Calculated properties

hydroxylated β-Ga2O3(010) (5.8 terminal OH/nm², 5.8 bridging OH/nm²), O atom (in CH4GaO; bonded to H and Ga, and to Ga of the surface; accepting an H bond from O) of the adsorbed product of the step O-GaMe2* + H2O → O-GaMe(OH)* + CH4 (earlier: GaMe3 binds at O-H and loses Me as CH4), coverage 0.73 per nm² by HSE06 ΔSCF on r2SCAN+rVV10 geometries (remark: its lab check passed, but had no case like this; the product may have lower forms) => core-level O 1s binding energy (from the vacuum level of the adsorbate-free surface, calibrated to one measured line) 537.28 eV, core-level O 1s binding-energy shift (relative to the substrate's own line) 1.52 eV
amorphous HfO2 with 6.7 F per nm², surface O atom (bonded to Hf, and to W of the adsorbate; 2.6 Å below the adsorbate-free surface's top heavy atom) beside intact adsorbed WF6, coverage 0.84 per nm² by PBEsol ΔSCF on r2SCAN+rVV10 geometries (remark: its lab check passed, but had no case like this; one small patch, and a learned potential made the glass; the surface is metastable, as it has a lower form; a bond of the surface opens) => core-level O 1s binding energy (from the vacuum level of the adsorbate-free surface, calibrated to one measured line) 536.66 eV, core-level O 1s binding-energy shift (relative to the substrate's own line) 0.88 eV
(101)-oriented α-cristobalite SiO2 with a single-silanol surface concentration of 4.9 × 10¹⁴ cm⁻², O atom (in C5H5MgO3; bonded to 2 O) of the adsorbed product of the step O-Mg(C5H5)* + O3 → O-Mg(C5H5O3)* (earlier: MgCp2 binds at O-H and loses Cp as CpH), coverage 0.61 per nm² by HSE06 ΔSCF on r2SCAN+rVV10 geometries (remark: its lab check passed, but had no case like this; the product may have lower forms; less sure, as electrons probably drifted into a level that the hole pulls down) => core-level O 1s binding energy (from the vacuum level of the adsorbate-free surface, calibrated to one measured line) 539.64 eV, core-level O 1s binding-energy shift (relative to the substrate's own line) 1.69 eV
amorphous Al2O3 with 7.2 OH per nm², surface O atom (bonded to Al, and to Hf of the adsorbate; level with the adsorbate-free surface's top heavy atom) beside reacted Hf(NEt2)4 (turned into C16H41HfN4 (with H from the slab, on O)), coverage 0.45 per nm² by HSE06 ΔSCF on r2SCAN+rVV10 geometries (remark: its lab check passed, but had no case like this; one small patch, and a learned potential made the glass; the surface is metastable, as it has a lower form; other products may be lower) => core-level O 1s binding energy (from the vacuum level of the adsorbate-free surface, calibrated to one measured line) 534.53 eV, core-level O 1s binding-energy shift (relative to the substrate's own line) -1.46 eV
ZrO2(-111) (monoclinic, clean surface), surface O atom (bonded to H and 2 Zr; 0.1 Å above the adsorbate-free surface's top heavy atom) beside reacted CF3COOH (split into C2F3O2 (on Zr) and H (on O)), coverage 0.75 per nm² by HSE06 ΔSCF on r2SCAN+rVV10 geometries (remark: its lab check passed, but had no case like this; other products may be lower) => core-level O 1s binding energy (from the vacuum level of the adsorbate-free surface, calibrated to one measured line) 536.82 eV, core-level O 1s binding-energy shift (relative to the substrate's own line) 1.64 eV
hydroxyl-covered wurtzite-type ZnO(0001) bearing 5.6 bridge-bonded OH groups per square nanometer, surface O atom (bonded to Zn, and to Sn of the adsorbate; 0.5 Å above the adsorbate-free surface's top heavy atom) beside the adsorbed product of the step O-H* + SnBr4 → O-SnBr3* + HBr, coverage 0.92 per nm² by r2SCAN ΔSCF on r2SCAN+rVV10 geometries (remark: its lab check passed, but had no case like this; the slab has an unscreened polarization field; the slab's own field lowers the top's lines by roughly 0.2 eV against the substrate's; the product may have lower forms) => core-level O 1s binding energy (from the vacuum level of the adsorbate-free surface, calibrated to one measured line) 532.60 eV, core-level O 1s binding-energy shift (relative to the substrate's own line) -0.67 eV, initial-state part of the O 1s shift (relative to the substrate's own line) -0.58 eV
hydroxylated anatase TiO2(001) at a terminal OH coverage of 4.7 nm⁻², surface O atom (bonded to Ti; accepting an H bond from N, accepting an H bond from O; 0.2 Å below the adsorbate-free surface's top heavy atom) beside reacted NEt3 (turned into C6H16N (with H from the slab, with no bond to the surface)), coverage 0.78 per nm² by HSE06 ΔSCF on r2SCAN+rVV10 geometries (remark: the real surface's full reconstruction is left out; other products may be lower) => core-level O 1s binding energy (from the vacuum level of the adsorbate-free surface, calibrated to one measured line) 535.23 eV, core-level O 1s binding-energy shift (relative to the substrate's own line) -0.52 eV
O-covered Mo(110) (0.50 ML, threefold sites, 2×1), O atom (in C4H10O3P; bonded to H and P; donating an H bond to O) of reacted BuPO3H2 (split into C4H10O3P (on Mo) and H (on O)), coverage 0.55 per nm² by RPBE ΔSCF on r2SCAN+rVV10 geometries (remark: its lab check passed, but had no case like this; other products may be lower) => core-level O 1s binding energy (from the Fermi level, calibrated to one measured line) 533.34 eV